First-principles data

Compound & Space group & System & Functional & Remark & Result \\
\hline
hydroxylated wurtzite ZnO(0001), with 5.6 bridging OH per nm² & - & surface Zn atom (bonded to 3 O, and to O of the adsorbate; 1.4 Å below the adsorbate-free surface's top heavy atom) beside the adsorbed product of the step O-H* + MoO2Cl2 → O-MoO2Cl* + HCl, coverage 0.92 per nm² & PBEsol ΔSCF on r2SCAN+rVV10 geometries & its lab check passed, but had no case like this; the slab has an unscreened polarization field; the slab's own field lowers the top's lines by roughly 0.2 eV against the substrate's; its calibration, in a metal, may not carry over; the product may have lower forms & E$_{B}$(Zn 2p3/2) (adsorbate-free surface E$_{vac}$ = 0, calibrated to one experimental line) 1024.31 eV \\
Al3Zr & I4/mmm & Ti on Al's site, the 4e Al site, D023 structure & r2SCAN + defect scattering theory & not checked against measurements & direction-averaged residual resistivity per atomic percent in the dilute limit 23.9 μΩ cm per at.%; Δρ$_{0}$,a/c in the dilute limit 19.7 μΩ cm per at.%; dilute-limit defect resistivity per at.% for current along c 32.3 μΩ cm per at.% \\
pristine (010) facet of Pnma NiSi (smallest lattice constant b) & - & C atom (in CF; bonded to F, and to 2 Si and Ni of the surface) of reacted CF2 (split into CF (on Ni and Si) and F (on Si)), areal coverage of 0.89 per square nanometer & r2SCAN+rVV10 & the thin slab distorts; the surface is metastable, as it has a lower form; other products may be lower & carbon–fluorine bond length 1.37 Å; d$_{min}$(C_ads–Si_surf) 1.87 Å; longest C–Si(surf) bond length 1.91 Å; adsorbate–surface C–Ni bond length 2.12 Å; Δz above the uppermost heavy atom of the adsorbate-free surface 1.0 Å \\
wurtzite AlN alloyed with In at 33.3% of the cation sites & - & (0001) film, 0% biaxial strain, one Al$_{32}$In$_{16}$N$_{48}$ SQS & r2SCAN+rVV10 & - & cell volume normalized per cation site 23.78 Å³; c/a axial ratio 1.612; ū (cell-averaged internal parameter) 0.3798; mean in-plane stress (tensile positive) 0.0 GPa \\
splitting of chemisorbed C$_{2}$H$_{5}$ into adsorbed CH$_{3}$CH and a hydrogen adatom on Si-terminated NbSi$_{2}$(10$\bar{1}$2) & - & - & optB88-vdW//rev-vdW-DF2 & the same calculation in rev-vdW-DF2 missed its lab check & transition-state energy relative to the adsorbed reactant 0.87 eV \\
the first transition state in the aqueous cleavage of the Si-O bond of Si(OPO(OH)2)(OSiH3)2-OSiH3 (a cluster model of SiO2) by HF2⁻ & - & 3 further explicit waters, etchant at 1 mol/L, associative path; at this point: Si-F forms and H transfer & ωB97M-V/SMD//B3LYP-D4 & - & Wiberg bond index of the Si–O bond to the leaving group 0.74; partial charge on the central Si from IAO population analysis 1.90 e; IAO charge on the leaving O -1.01 e; Wiberg index for the partially formed Si-F bond 0.18 \\
clean monoclinic ZrO$_{2}$($\bar{1}$11) surface & - & N atom (in C9H24HfN3; bonded to 2 C and Hf) of the adsorbed product of the step Hf(NEtMe)4 → Hf(NEtMe)3* + NEtMe*, areal coverage of 0.75 per square nanometer & PBEsol ΔSCF on r2SCAN+rVV10 geometries & not checked against measurements; the product may have lower forms & N 1s core-electron binding energy (CEBE) relative to that of N with 2 C and one Hf as bonded neighbors in the free TEMAH molecule 0.06 eV \\
amorphous In-Ga-Zn oxide (In:Ga:Zn = 1:3:2) & - & In atom (bonded to 5 O at 2.05 to 2.25 Å), defect-free, quenched sample 5 & HSE06 on r2SCAN geometries & such values missed their lab check, which had only other elements; a learned potential made the glass; the sign means little, as η is near 1 & C_Q(¹¹⁵In) -265 MHz \\
polar orthorhombic (Pca21) ZrO2 with N on 1.56% of the anion sites and F on 1.56% of the anion sites & - & fully relaxed Zr$_{32}$O$_{62}$NF supercell & DFT (r2SCAN) & - & orientationally averaged static dielectric constant, clamped cell 25.5; static dielectric constant along the long a axis at fixed strain 21.8; strain-clamped static dielectric constant ε$_{bb}$ 27.3; low-frequency dielectric constant along [001], the polar axis, at constant strain 27.5 \\
V_O defect in amorphous In-Ga-Zn oxide, In/Ga/Zn = 4/2/3 & - & averaged across sites & DFT (r2SCAN) & a learned potential made the glass; not checked against measurements; the RPA puts such levels lower in energy; leaves out sites that trap nothing, so probably too deep for the whole film; some of its traps are shallow in r2SCAN, and may ionise in a larger cell & E$_{CBM}$ - E(0/+2) -0.40 eV; E$_{c}$ − E(+2/0), both charge states taken after any downhill hop -0.58 eV; E$_{C}$ − ε(+2/0), both charge states at one site -0.18 eV \\
Mg_Al complexed with Hf_Al at the (11$\bar{2}$0) wall between 180° domains in wurtzite-structured AlN & - & armchair polarity inversion boundary, defect pair with q = 0 at (0.333, 0.667, 0) and (-0.667, -0.333, 0) in nonpolar parent coordinates, areal pair density 1/(107 Å²), migrating boundary held planar & PBEsol on r2SCAN+rVV10 geometries & not checked against measurements & overall energy barrier for the domain wall to pass the defect, easier direction 1.948 eV; highest overall energy barrier for domain-wall motion past the defect in the harder direction 1.953 eV; domain-wall propagation barrier in the absence of the defect, at equal wall area 1.873 eV \\
sapphire (Al$_{2}$O$_{3}$) & - & V$_{\mathrm{Al}}$-Ge$_{\mathrm{Al}}$, charge +1, spin 3/2, about C3 symmetry, nucleus: Ge with 6 O at 1.86 to 1.94 Å, part of the defect, 3.82 Å from the atom with the most spin & PBEsol on HSE06 geometries & a state with opposed spins is lower; the ground state is unsure & e²qQ/h of ⁷³Ge -5.27 MHz; atomic spin population (Voronoi partitioning) -0.001 electrons \\
Ge(100)-(2×1):H,OH (one of each per dimer, OH at the same end of every dimer in a row) & - & band of the antisymmetric C-H stretch of CH3 bonded to N (the 2nd highest in wavenumber of 3 such; one mode per cell) at the reacting site after the step O-H* + Hf(NEtMe)4 → O-Hf(NEtMe)3* + HNEtMe, cell covering 1.3 square nanometres & rev-vdW-DF2 & not checked against measurements; the product may have lower forms & per-cell infrared absorption intensity for light polarized normal to the surface 0.1 km/mol \\
InGaZnO4 & P2/m & interstitial In, with its cations ordered, in its lowest form at each charge & DFT (r2SCAN) & not checked against measurements & algebraically smallest eigenvalue of P$_{ij}$, the elastic dipole tensor, in the +3 charge state with E$_{F}$ at the valence-band edge (positive if the crystal expands) 16.7 eV; intermediate principal component of the defect elastic dipole in charge state +3, Fermi energy at the valence-band maximum, positive for a defect that expands the host 25.9 eV; elastic dipole tensor, max. principal value (q = +3, E$_{F}$ at VBM, > 0 for expansion) 50.2 eV \\
Cl-covered Si(001)-2×1, strained by −3.0% in its plane & - & reaction GeH4(g) + Cl* → H* + GeH3Cl(g) (exchange with a surface group; the two bonds swap partners) at a surface Si atom, 2.22 nm² cell & ωB97M-V//r2SCAN+rVV10 & not checked against measurements & activation energy from the adsorbed state 1.82 eV; TS energy vs. separated reactants 1.66 eV; ΔE‡_rev (adsorbed products) 1.37 eV \\
amorphous In-Ga-Zn oxide (In:Ga:Zn = 3:1:1) & - & O atom (bonded to 1 In, 1 Ga and 1 Zn; 3.04 Å from the defect) at an O vacancy holding one H (charge +1; as H on metal; the missing O was bonded to 2 In and 2 Zn; nearest metals Zn at 1.8 Å, In at 2.2 Å, Zn at 2.6 Å, In at 3.1 Å and Ga at 3.1 Å) & DFT (r2SCAN) & not checked against measurements; a learned potential made the glass; without the cell's charged background, about 0.2 eV higher per unit of positive charge; with the core hole its sign may differ & initial-state contribution to the O 1s binding energy shift from the average over O atoms in the defect-free film 0.24 eV; O 1s binding energy shift in the initial-state approximation, relative to the same atom without the defect 0.11 eV \\
H/Si$_{0.5}$Ge$_{0.5}$(100)-(2×1) with 1 H on every dimer atom & - & reaction Si-H* + ZrCl4 → Si-ZrCl3* + HCl (ligand exchange on a hydrogen-ended surface), cell cross-section 1.22 nm² parallel to the surface & ωB97M-V//r2SCAN+rVV10 & not checked against measurements; one random arrangement of the alloy & reactant adsorption energy (negative if bound) -0.63 eV; reaction energy from separated reactants to separated products 1.33 eV; reaction energy from separated reactants to adsorbed products, before desorption 0.94 eV; desorption energy of the gas-phase product 0.39 eV \\
methylated a-SiO$_{2}$ (SiOCH model) with 2.8 Si-CH$_{3}$ and 1.4 OH per nm² & - & reaction HCOOH → O2CH* + H* (by O-H scission, opening one of the surface's Si-O bonds), cell footprint 1.45 nm² & r2SCAN+rVV10 & one patch of a glass that a learned potential made; the slab may have a lower form & product-state length of the newly formed H–O bond 0.99 Å; product-state length of the newly formed O–Si bond 1.71 Å \\
a-Si$_{3}$N$_{4}$ slab terminated by NH$_{2}$ (4.3 nm⁻²) and NH (4.3 nm⁻²) & - & reaction N-H* + Ti(NMe2)4 → N-Ti(NMe2)3* + HNMe2 (Ti(NMe2)4 = tetrakis(dimethylamido)titanium) at a full inhibitor layer of acetylacetone (enol) (bound by Hacac + NH2* → C5H7O2* + NH3; 3.4 per nm²), at a gas pressure of 10 Pa, in a 1.16 nm² simulation cell & transition-state theory on r2SCAN+rVV10 & not checked against measurements; from a constrained structure, not a true saddle; its edge-sharing tetrahedra may be unusually reactive; one patch of a glass that a learned potential made; the final products' energy is unknown; the slab has a lower form; with estimated vibrations & log10 of the site-normalized net reaction rate in s⁻¹ at 150 °C, with competing channels neglected -78.2; log10 of the site-normalized net reaction rate in s⁻¹ at 250 °C, with competing channels neglected -64.0; log10 of the site-normalized net reaction rate in s⁻¹ at 350 °C, with competing channels neglected -54.4 \\
gas-phase dissociation HfCpBr2 → HfBr2 + Cp & - & - & r2SCAN-D4//ωB97X-D3(BJ) & not checked against measurements & bond dissociation energy (BDE) at 0 K 4.72 eV \\
the reaction O2* → 2 O* on Ru(0001) precovered with 2.9 C2H5 per nm² & - & 1.02 nm² cell & optB88-vdW//rev-vdW-DF2 & not checked against measurements; an adsorbed state may be short-lived; it may split as it lands; the search may have missed a lower arrangement of the layer & reaction energy E$_{rxn}$, non-interacting separate adsorbates -3.78 eV \\
reaction WH$_{2}$Cl$_{2}$(g) + e⁻ → WHCl$_{2}$(g) + H⁻(g) & - & - & ωB97M-V//ωB97X-D3(BJ) & not checked against measurements & thermochemical threshold E$_{th}$(0 K) 2.16 eV \\
hexagonal La2O3 & P-3m1 & Na migration by the interstitial mechanism, path: the lowest for long-range travel within one plane, charge +1 & DFT (r2SCAN) & not checked against measurements & ΔP$_{min}$, lowest principal value of the transition-state elastic dipole tensor less the orientational average of the ground-state one (P > 0 for expansion) 3.1 eV; intermediate principal component of the activation elastic dipole, saddle point minus orientation-averaged ground state (positive if it expands the crystal) 6.0 eV; highest principal value of the activation elastic dipole tensor (saddle point minus orientation-averaged ground state, positive for expansion) 16.0 eV \\
reaction Ir(cyclo[CH2CHCHCHCHCH])(EtCp)* → Ir(EtCp)* + cyclo[CH2CHCHCHCHCH]* on Ir(211) & - & - & optB88-vdW//rev-vdW-DF2 & this method puts whole depositions too far uphill & reaction energy E$_{rxn}$, non-interacting separate adsorbates -0.74 eV \\